Calculated properties

[mBEEF] atokite (SnPd3), Sb(Pd), 1 in every 24 substituted (remark: doubtful: it includes the strain energy of another functional's geometry): ΔE_sub = 1.19 eV